According to r2SCAN meta-GGA, a defect pair of a N vacancy defect and C incorporated on the B sublattice in hexagonal BN (using measured cell parameters, net charge 0) (remark: such values missed their lab check) has a N 1s XPS binding energy shift from the pristine host (initial-state approximation, one atom 3.6 Å away from the defect center) of 0.11 eV.
According to DFT (PBEsol), B diffusion in the fcc Cu matrix, away from grain boundaries (remark: the same calculation in r2SCAN missed its lab check) has a diffusion activation energy Q, including any defect formation of 0.98 eV.
According to rev-vdW-DF2, an ordered monolayer of the alkyne C14H26 (R-C≡CH → RCC* + ½ H2, R = dodecyl) on clean Al(111) (remark: not checked against measurements; a thicker slab binds a little more weakly; a small difference, which magnifies errors) has an energy change per molecule added on taking the packing density from 3.63 to 4.15 per nm² (negative if energy is released) of -1.4 eV and an energy change per molecule added on taking the packing density from 4.15 to 4.84 per nm² (negative if energy is released) of -1.1 eV.
According to RPBE//rev-vdW-DF2, Al(CH$_3$)$_2$Cl* → Al(CH$_3$)$_2$* + Cl* on Al/Ni-terminated NiAl(110) with 3.7 Cp/nm² preadsorbed (slab area 1.64 × 10⁻¹⁴ cm² per cell) (remark: only an estimate, as no saddle converged) has an activation barrier relative to the adsorbed reactant of 0.70 eV and a transition-state energy relative to the gas-phase reactant of 0.77 eV.
According to r2SCAN meta-GGA, a defect pair of Ta incorporated on the Hf sublattice and F incorporated on the O sublattice in HfZrO$_4$ in Pc (polar orthorhombic phase, Hf and Zr in alternate (001) planes, charge -2, on the O site with 2 Hf at 2.13 to 2.25 Å and 2 Zr at 2.13 to 2.26 Å, atom: Ta with 6 O at 2.02 to 2.60 Å and 1 Zr at 2.93 Å, part of the defect) has a ground-state q$_{Bader}$(Ta) of 1.65 e.
According to rev-vdW-DF2, the band of the antisymmetric Ga-N stretch of N bonded to three Ga and Mo (mixed with the Ga-N stretch of N bonded to three Ga and Mo; the 2nd highest in wavenumber of 3 such; one mode per cell) at the reacting site after the step MoO2Cl2 → MoO2Cl* + Cl* on adsorbate-free GaN(10$\bar{1}$0) (computational cell 1.0 nm² in area) (remark: not checked against measurements; the product may have lower forms) has an infrared intensity I$_⊥$ (per cell, field perpendicular to the surface plane) of 17 km/mol.
According to HSE06 hybrid DFT, an added O atom (bonded to 2 Si at 1.60 to 1.62 Å with an angle of 125°; 0.7 Å into the amorphous SiO2 from the interface) at a Si dangling bond (backed by two N and one O) with added O (charge -1; 0.1 Å into the amorphous Si3N4 from the interface) in a stack of layer of SiO$_2$ on top of Si$_3$N$_4$ (remark: one small model of the interface; a lower structure may be missing) has a ground-state O partial charge from intrinsic atomic orbitals of -0.92 e.
At the DD-r2SCAN level, Ca on Y's site next to interstitial H in cubic Y2O3 in Ia-3 (in its lowest form at each charge) (remark: not checked against measurements) shows a defect relaxation volume in charge state +1 at E$_F$ = E$_{VBM}$ of 6.1 Å^3 and a relaxation volume in charge state +1 with the Fermi level at the conduction band minimum of 10.8 Å^3.
At the ωB97M-V//r2SCAN+rVV10 level, W(CO)$_6$ adsorbed on aminated monoclinic HfO$_2$(001), with 3.8 bridging NH$_2$ and 3.8 bridging OH per nm² (coverage 0.95 per nm², reacted: WC6H2NO6 (with NH2 from the surface, on Hf)) (remark: not checked against measurements; the surface is metastable, as it has a lower form; other products may be lower) shows a reactive chemisorption energy, gas-phase reference (negative = exothermic) of -0.89 eV.
According to r2SCAN meta-GGA, Mg on Si's site next to S on C's site in 4H-SiC in P63mc (in its lowest form at each charge) (remark: not checked against measurements) has a lowest principal value of the elastic dipole tensor for q = +1, E$_F$ = E$_{VBM}$ (positive = expansive) of 13.8 eV, an intermediate principal component of the defect elastic dipole in charge state +1, Fermi energy at the valence-band maximum, positive for a defect that expands the host of 22.9 eV and a highest elastic dipole principal value for the defect with charge +1, Fermi level at the top of the valence band (expansion positive) of 29.4 eV.
At the rev-vdW-DF2 level, an AbbA-BccB-AbbA-stacked 3-layer GaSe (site order: bottom to top, uppercase = anion) (remark: not checked against measurements; sensitive to the choice of valence shells) shows a layer-layer binding energy per vdW interface of 15.63 meV/Å^2.
According to r2SCAN+rVV10//rev-vdW-DF2, the surface reaction Al(CH$_3$)$_2$ClF_ads → Al(CH$_3$)ClF_ads + CH$_3$_ads at the Al/Ru-terminated (110) surface of RuAl (remark: this method puts whole depositions too far uphill; an adsorbate has partly split; the slab's lower magnetic state isn't used) has an energy change of the surface reaction, each species adsorbed on its own of -0.63 eV.
According to r2SCAN meta-GGA, a Ga atom (bonded to 4 O; 3.70 Å from the defect) at an O vacancy (charge +2; the missing O was bonded to 2 Ga and 1 Zn; nearest metals Zn at 2.6 Å, Ga at 2.9 Å, Ga at 3.0 Å, Zn at 3.1 Å and Zn at 3.2 Å) in amorphous In-Ga-Zn oxide (In:Ga:Zn = 1:1:2) (remark: such values missed their lab check; a learned potential made the glass; includes a lasting rearrangement of the glass; the sign means little, as η is near 1) has a C_Q(⁷¹Ga) of -21.5 MHz and a η$_Q$ of 0.92.
According to HSE06 hybrid DFT, Li on Zn's site next to N on O's site in wurtzite ZnO in P63mc (charge -1, spin 1/2, about C3v symmetry, nucleus: N with 3 Zn at 1.92 to 1.93 Å and 1 Li at 2.32 Å, part of the defect and with the most spin) has a N$_p$↑ − N$_p$↓ in the atom's PAW sphere of 0.543 electrons.
According to r2SCAN+rVV10//rev-vdW-DF2, the reaction N2H4* → 2 NH2* on Ru(0001) precovered with 1.3 cod per nm² (1.59 nm² cell, cod: 1,5-cyclooctadiene) (remark: not checked against measurements) has an energy change of the surface reaction, each species adsorbed on its own of -1.91 eV.
At the optB88-vdW//rev-vdW-DF2 level, the dissociation of adsorbed CH$_3$OH into adsorbed CH$_3$ and adsorbed OH on Rh(211) bearing 1.7 acetylacetonate ligands per nm² (1.78 nm² cell, acac: acetylacetonate) (remark: not checked against measurements) shows an energy change of the surface reaction, each species adsorbed on its own of -0.58 eV.